DFT results

harmonic transition-state theory on RPBE//rev-vdW-DF2 predicts that CCHCCHC(ads) → CHCCHC(ads) + C(ads) on Ru(10-11) has a log10(kf/s⁻¹) at 200 °C of 7.4, a log10(kf/s⁻¹) at 300 °C of 8.4, a log10(kf/s⁻¹) at 400 °C of 9.2 and a log10 of the reverse reaction rate per site in s⁻¹ at unit coverages and 300 °C of 1.7.
harmonic transition-state theory on rev-vdW-DF2 gives SiClF_ad → SiCl_ad + F_ad on PtSi (011) (Si-terminated, axes b < a < c) (remark: this method missed its lab check on barriers) a log10(kf/s⁻¹) at 200 °C of 6.0, a log10(kf/s⁻¹) at 300 °C of 7.1, a log10(kf/s⁻¹) at 400 °C of 7.9 and a log10 of the reverse reaction rate per site in s⁻¹ at unit coverages and 300 °C of 3.6.
harmonic transition-state theory on RPBE//rev-vdW-DF2 predicts that the reaction Zn(dmap)* → Zn* + dmap* on Ni(111) (dmap: 1-dimethylamino-2-propoxide) has a log10(kf/s⁻¹) at 200 °C of 6.7, a log10(kf/s⁻¹) at 300 °C of 7.8, a log10(kf/s⁻¹) at 400 °C of 8.6 and a log10 of the reverse reaction rate per site in s⁻¹ at unit coverages and 300 °C of 9.9.
harmonic transition-state theory on optB88-vdW//rev-vdW-DF2 predicts that the elementary step CH3CH2C(O)CHCHCHCH* + O* → CH3CHC(O)CHCHCHCH* + OH* on Rh(111) (remark: the same calculation in rev-vdW-DF2 missed its lab check on barriers; the barrier may be too low, as DFT didn't follow the whole path) has a log10 k_fwd (s⁻¹ per site, unit coverages) at 200 °C of 4.5, a log10 k_fwd (s⁻¹ per site, unit coverages) at 300 °C of 5.9, a log10 k_fwd (s⁻¹ per site, unit coverages) at 400 °C of 6.9 and a log10 of the reverse reaction rate per site in s⁻¹ at unit coverages and 300 °C of 4.9.
harmonic transition-state theory on rev-vdW-DF2 gives SiI2(CH3)2* dissociation to SiI(CH3)2* + I* at the (110) surface of molybdenum (remark: this method missed its lab check on barriers; it probably has a faster way to split; further bonds break past the saddle) a log10(kf/s⁻¹) at 200 °C of 12.4, a log10(kf/s⁻¹) at 300 °C of 12.4, a log10(kf/s⁻¹) at 400 °C of 12.4, a log10 of the reverse reaction rate per site in s⁻¹ at unit coverages and 300 °C of 7.6 and a log10 of the reactive sticking coefficient at 300 °C of 0.0.
harmonic transition-state theory on optB88-vdW//rev-vdW-DF2 gives the reaction cyclo[CH(SiI2)CHCHCHCH]* → cyclo[CH(SiI)CHCHCHCH]* + I* on Si-terminated tetragonal MoSi2(112) (remark: the same calculation in rev-vdW-DF2 missed its lab check on barriers; the surface itself rearranges) a log10(kf/s⁻¹) at 200 °C of 7.7, a log10(kf/s⁻¹) at 300 °C of 8.5, a log10(kf/s⁻¹) at 400 °C of 9.1 and a log10 of the reverse reaction rate per site in s⁻¹ at unit coverages and 300 °C of 6.1.
harmonic transition-state theory on rev-vdW-DF2 gives the reaction AlH2(iPr-amd)* → AlH2* + iPr-amd* on Cu(111) (iPr-amd: N,N'-diisopropylacetamidinate) (remark: this method missed its lab check on barriers; only an estimate, as no saddle converged) a log10(kf/s⁻¹) at 200 °C of -9.2, a log10(kf/s⁻¹) at 300 °C of -5.7, a log10(kf/s⁻¹) at 400 °C of -3.3, a log10 of the reverse reaction rate per site in s⁻¹ at unit coverages and 300 °C of 6.3 and a log10 of the reactive sticking coefficient at 300 °C of -8.6.
harmonic transition-state theory on optB88-vdW//rev-vdW-DF2 predicts that AlCl4* → AlCl3* + Cl* on Al/Ir-terminated IrAl(110) (remark: the same calculation in rev-vdW-DF2 missed its lab check on barriers; an earlier saddle may be higher) has a log10(kf/s⁻¹) at 200 °C of 9.3, a log10(kf/s⁻¹) at 300 °C of 9.8, a log10(kf/s⁻¹) at 400 °C of 10.3 and a log10 of the reverse reaction rate per site in s⁻¹ at unit coverages and 300 °C of 5.2.
harmonic transition-state theory on rev-vdW-DF2 gives NH2NH* → NHNH* + H* on N/Ti-terminated TiN(100) (remark: this method missed its lab check on barriers) a log10(kf/s⁻¹) at 200 °C of 2.6, a log10(kf/s⁻¹) at 300 °C of 4.4, a log10(kf/s⁻¹) at 400 °C of 5.6 and a log10 of the reverse reaction rate per site in s⁻¹ at unit coverages and 300 °C of 7.6.
harmonic transition-state theory on RPBE//rev-vdW-DF2 gives the reaction TaNI* + H* → TaN* + HI* on N-terminated ε-TaN(10-11) (remark: only an estimate, as no saddle converged) a log10 k_fwd (s⁻¹ per site, unit coverages) at 200 °C of -19.0, a log10 k_fwd (s⁻¹ per site, unit coverages) at 300 °C of -13.5, a log10 k_fwd (s⁻¹ per site, unit coverages) at 400 °C of -9.7 and a log10 of the reverse reaction rate per site in s⁻¹ at unit coverages and 300 °C of 8.2.
harmonic transition-state theory on RPBE//rev-vdW-DF2 predicts that the reaction IrO(Cp)* → IrO* + (Cp)* on Ir(211) (remark: no saddle, as the path falls straight to the products) has a log10(kf/s⁻¹) at 200 °C of 12.9, a log10(kf/s⁻¹) at 300 °C of 12.8, a log10(kf/s⁻¹) at 400 °C of 12.8 and a log10 of the reverse reaction rate per site in s⁻¹ at unit coverages and 300 °C of 2.0.
harmonic transition-state theory on optB88-vdW//rev-vdW-DF2 gives adsorbed BCl + adsorbed H → adsorbed HCl + adsorbed B over W(110) (remark: the same calculation in rev-vdW-DF2 missed its lab check on barriers; the path may rise further; only an estimate, as no saddle converged) a log10 k_fwd (s⁻¹ per site, unit coverages) at 200 °C of -5.6, a log10 k_fwd (s⁻¹ per site, unit coverages) at 300 °C of -2.1 and a log10 k_fwd (s⁻¹ per site, unit coverages) at 400 °C of 0.4.
harmonic transition-state theory on r²SCAN+rVV10//rev-vdW-DF2 gives the reaction CH3O* → HCHO* + H* on Mo/N-terminated β-Mo2N(001) (remark: the same calculation in rev-vdW-DF2 missed its lab check on barriers) a log10(kf/s⁻¹) at 200 °C of 5.1, a log10(kf/s⁻¹) at 300 °C of 6.3, a log10(kf/s⁻¹) at 400 °C of 7.2 and a log10 of the reverse reaction rate per site in s⁻¹ at unit coverages and 300 °C of 2.6.
harmonic transition-state theory on rev-vdW-DF2 gives the reaction Ru(chd)(CO)3* → Ru(CO)3* + chd* on Ru/Si-terminated CsCl-type RuSi(110) (chd: 1,3-cyclohexadiene) (remark: this method missed its lab check on barriers; the path may rise further; only an estimate, as no saddle converged) a log10(kf/s⁻¹) at 200 °C of 8.7, a log10(kf/s⁻¹) at 300 °C of 9.3, a log10(kf/s⁻¹) at 400 °C of 9.8, a log10 of the reverse reaction rate per site in s⁻¹ at unit coverages and 300 °C of -7.5 and a log10 of the reactive sticking coefficient at 300 °C of -2.9.
harmonic transition-state theory on RPBE//rev-vdW-DF2 gives the reaction TiCpCl3* + SiI3* → TiCpCl2* + SiClI3* on Si-terminated C54-TiSi2(111) (remark: DFT didn't follow the whole path; further bonds break past the saddle) a log10 k_fwd (s⁻¹ per site, unit coverages) at 200 °C of -5.5, a log10 k_fwd (s⁻¹ per site, unit coverages) at 300 °C of -2.6, a log10 k_fwd (s⁻¹ per site, unit coverages) at 400 °C of -0.4 and a log10 of the reverse reaction rate per site in s⁻¹ at unit coverages and 300 °C of 6.2.
harmonic transition-state theory on rev-vdW-DF2 gives AlBr2Cl* → AlBr2* + Cl* on Al/Sc-terminated Al3Sc(111) (remark: this method missed its lab check on barriers) a log10(kf/s⁻¹) at 200 °C of 10.4, a log10(kf/s⁻¹) at 300 °C of 10.7, a log10(kf/s⁻¹) at 400 °C of 11.0, a log10 of the reverse reaction rate per site in s⁻¹ at unit coverages and 300 °C of 9.7 and a log10 of the reactive sticking coefficient at 300 °C of 0.0.
harmonic transition-state theory on RPBE//rev-vdW-DF2 predicts that the reaction SiIN(C(CH3)(NCH(CH3)2))(CH(CH3)2)* → SiN(C(CH3)(NCH(CH3)2))(CH(CH3)2)* + I* on Ni/Si-terminated NiSi(111) (remark: the surface itself rearranges; the saddle has no imaginary mode on a rigid slab) has a log10(kf/s⁻¹) at 200 °C of 13.0, a log10(kf/s⁻¹) at 300 °C of 13.1 and a log10(kf/s⁻¹) at 400 °C of 13.1.
harmonic transition-state theory on r²SCAN+rVV10//rev-vdW-DF2 gives CH3C(N)NH2* → CH3C(N)NH* + H* on Al/Co-terminated CoAl(110) (remark: the same calculation in rev-vdW-DF2 missed its lab check on barriers; the slab's lower magnetic state isn't used) a log10(kf/s⁻¹) at 200 °C of 4.1, a log10(kf/s⁻¹) at 300 °C of 5.7, a log10(kf/s⁻¹) at 400 °C of 6.9 and a log10 of the reverse reaction rate per site in s⁻¹ at unit coverages and 300 °C of 0.1.
harmonic transition-state theory on r²SCAN+rVV10//rev-vdW-DF2 gives the bond cleavage step SiH2N(C(CH3)(NCH3))(CH3)* → SiHN(C(CH3)(NCH3))(CH3)* + H* on the Si termination of IrSi(011) in the b < a < c setting (remark: the same calculation in rev-vdW-DF2 missed its lab check on barriers; the saddle has no imaginary mode on a rigid slab; the barrier may be too low, as DFT didn't follow the whole path) a log10(kf/s⁻¹) at 200 °C of 9.0, a log10(kf/s⁻¹) at 300 °C of 9.8, a log10(kf/s⁻¹) at 400 °C of 10.3 and a log10 of the reverse reaction rate per site in s⁻¹ at unit coverages and 300 °C of 4.8.
harmonic transition-state theory on optB88-vdW//rev-vdW-DF2 predicts that the splitting of adsorbed HfI3 into adsorbed HfI2 and one iodine adatom on the silicon-terminated (210) face of HfSi (axis lengths b < c < a) (remark: the same calculation in rev-vdW-DF2 missed its lab check on barriers) has a log10(kf/s⁻¹) at 200 °C of 7.1, a log10(kf/s⁻¹) at 300 °C of 8.0, a log10(kf/s⁻¹) at 400 °C of 8.6 and a log10 of the reverse reaction rate per site in s⁻¹ at unit coverages and 300 °C of 12.5.
harmonic transition-state theory on r²SCAN+rVV10//rev-vdW-DF2 predicts that O atom transfer from adsorbed MoO2Br2 to the Si-terminated Mo3Si(110) surface, leaving MoOBr2* (remark: the same calculation in rev-vdW-DF2 missed its lab check on barriers; it probably has a faster way to split) has a log10(kf/s⁻¹) at 200 °C of 4.7, a log10(kf/s⁻¹) at 300 °C of 6.2, a log10(kf/s⁻¹) at 400 °C of 7.3, a log10 of the reverse reaction rate per site in s⁻¹ at unit coverages and 300 °C of 7.0 and a log10 of the reactive sticking coefficient at 300 °C of 0.0.
harmonic transition-state theory on optB88-vdW//rev-vdW-DF2 gives the reaction NH3* + Cl* → NH2* + HCl* on Si-terminated ZrSi2(021) (axes c < a < b) (remark: the same calculation in rev-vdW-DF2 missed its lab check on barriers) a log10 k_fwd (s⁻¹ per site, unit coverages) at 200 °C of 0.7, a log10 k_fwd (s⁻¹ per site, unit coverages) at 300 °C of 2.7, a log10 k_fwd (s⁻¹ per site, unit coverages) at 400 °C of 4.2 and a log10 of the reverse reaction rate per site in s⁻¹ at unit coverages and 300 °C of 9.4.
harmonic transition-state theory on r²SCAN+rVV10//rev-vdW-DF2 gives Al(C2H5)Br2_ad → Al(C2H5)Br_ad + Br_ad on Al-terminated γ-TiAl (110) (remark: the same calculation in rev-vdW-DF2 missed its lab check on barriers; the slab's lower magnetic state isn't used) a log10(kf/s⁻¹) at 200 °C of 11.3, a log10(kf/s⁻¹) at 300 °C of 11.5, a log10(kf/s⁻¹) at 400 °C of 11.6, a log10 of the reverse reaction rate per site in s⁻¹ at unit coverages and 300 °C of 11.9 and a log10 of the reactive sticking coefficient at 300 °C of 0.0.
harmonic transition-state theory on r²SCAN+rVV10//rev-vdW-DF2 gives Cl atom transfer from adsorbed SiClF2 to the Si-terminated NbSi2(10-12) surface, leaving SiF2* (remark: the same calculation in rev-vdW-DF2 missed its lab check on barriers) a log10(kf/s⁻¹) at 200 °C of 10.7, a log10(kf/s⁻¹) at 300 °C of 11.0, a log10(kf/s⁻¹) at 400 °C of 11.2 and a log10 of the reverse reaction rate per site in s⁻¹ at unit coverages and 300 °C of 7.9.
harmonic transition-state theory on RPBE//rev-vdW-DF2 predicts that the reaction AlH2Cl* → AlHCl* + H* on Al-terminated θ-CuAl2(001) has a log10(kf/s⁻¹) at 200 °C of 10.7, a log10(kf/s⁻¹) at 300 °C of 11.1, a log10(kf/s⁻¹) at 400 °C of 11.4, a log10 of the reverse reaction rate per site in s⁻¹ at unit coverages and 300 °C of 10.7 and a log10 of the reactive sticking coefficient at 300 °C of 0.0.
harmonic transition-state theory on RPBE//rev-vdW-DF2 predicts that SiH2N(CH3)2(ads) → N(CH3)2(ads) + SiH2(ads) on TaSi2(10-12) with Si termination (remark: the barrier may be too low, as DFT didn't follow the whole path) has a log10(kf/s⁻¹) at 200 °C of 6.8, a log10(kf/s⁻¹) at 300 °C of 7.9, a log10(kf/s⁻¹) at 400 °C of 8.6 and a log10 of the reverse reaction rate per site in s⁻¹ at unit coverages and 300 °C of 8.2.